Simulation summary

Q: What does r2SCAN give for a C dangling bond (backed by three C, a C on a Si site of the top layer) with added O near the interface of SiO2 on the polar faces of 4H-SiC (model 4) (1.1 Å from the SiO2/4H-SiC(0001) Si-face interface (interface 1), on the 4H-SiC side) (remark: one site in one model; a lower structure may be missing; the passivant also bonds to other atoms; the defect moves or rebonds away from this site; the same calculation in HSE06 missed its lab check)?
A: The trap energy ET − EV for the +1/0 transition, with EV of 4H-SiC is 0.53 eV.